Computed values

formula & symmetry & system & method & remark & result \\
\hline
InFe$_{2}$Y$_{2}$ & Cmmm & (010) plane strained biaxially by +0.8% & hybrid DFT (HSE06) & - & density of states within about 0.2 eV of the Fermi level 0.522 states/eV per atom; energy relative to the unstrained cell 1.358 meV/atom; mean in-plane stress, positive in tension 1.177 GPa \\
titanium(IV) selenide (TiSe$_{2}$) & P6$_{3}$mc & (0001) plane strained biaxially by -1.6% & DFT (LDA) & - & density of states within about 0.2 eV of the Fermi level 0.340 states/eV per atom \\
Zn4HgSeTe4 & I4mm & - & r²SCAN+rVV10 & - & density of states within about 0.2 eV of the Fermi level 0.231 states/eV per atom \\
V2AuAl & I4/mmm & on the lattice of Ta2AuAl & DFT (LDA) & - & density of states within about 0.2 eV of the Fermi level 0.965 states/eV per atom; mean Fermi velocity 2.697 10⁵ m/s \\
Al$_{8}$Nb & I4/mmm & - & LDA (VWN) & - & density of states within about 0.2 eV of the Fermi level 0.588 states/eV per atom \\
Ni$_{4}$PtFeMn$_{4}$ & P4mm & (001) plane strained biaxially by -0.8% & DFT (r2SCAN) & - & density of states within about 0.2 eV of the Fermi level 0.537 states/eV per atom; spin polarisation near the Fermi level -51.64 %; largest spin moment on one atom 3.756 μB \\
cubic TaSrO$_{3}$ & - & (110) plane strained biaxially by +4.5% & v2-sregTM & - & density of states within about 0.2 eV of the Fermi level 0.250 states/eV per atom \\
IrZr$_{6}$Sb$_{2}$ & P-62m & (0001) plane strained biaxially by -1.2% & DFT (r2SCAN) & - & density of states within about 0.2 eV of the Fermi level 0.757 states/eV per atom; energy relative to the unstrained cell 4.667 meV/atom; mean in-plane stress, positive in tension -2.731 GPa \\
Al$_{8}$Ta & I4/mmm & same cell size and shape as CrAl$_{8}$ & DFT (r2SCAN) & - & density of states within about 0.2 eV of the Fermi level 0.507 states/eV per atom \\
MoVHf$_{4}$N$_{4}$ & Cm & - & DFT (r2SCAN) & - & density of states within about 0.2 eV of the Fermi level 0.388 states/eV per atom \\
Li$_{7}$Pt & Fm-3m & under biaxial strain of +3% in the (001) plane, other dimensions fixed & DFT (r2SCAN) & doubtful: the k-mesh, or the interpolation on it, may be too coarse & density of states within about 0.2 eV of the Fermi level 0.344 states/eV per atom \\
Sn$_{2}$SiGe$_{2}$ & R3m & (0001) plane strained biaxially by -1.2% & DFT (r2SCAN) & - & density of states within about 0.2 eV of the Fermi level 0.097 states/eV per atom; energy relative to the unstrained cell 3.524 meV/atom; mean in-plane stress, positive in tension -1.611 GPa \\
Rh3Ni2 & R-3m & - & DFT (PBEsol) & - & density of states within about 0.2 eV of the Fermi level 1.637 states/eV per atom; spin polarisation near the Fermi level -23.93 %; largest spin moment on one atom 0.611 μB \\
Cu$_{2}$Pt$_{3}$Ba & P6/mmm & uniaxially strained by -1.2% along [0001] & DFT (r2SCAN) & - & density of states within about 0.2 eV of the Fermi level 0.500 states/eV per atom; energy relative to the unstrained cell 1.675 meV/atom; uniaxial stress, positive in tension -2.061 GPa \\
TaSi$_{3}$C$_{4}$ & Amm2 & at a pressure of 6 GPa & DFT (LDA) & - & density of states within about 0.2 eV of the Fermi level 0.257 states/eV per atom \\
InMgRbTe$_{2}$ & Cmme & same cell size and shape as RbMgAuTe$_{2}$ & hybrid DFT (HSE06) & - & density of states within about 0.2 eV of the Fermi level 0.265 states/eV per atom \\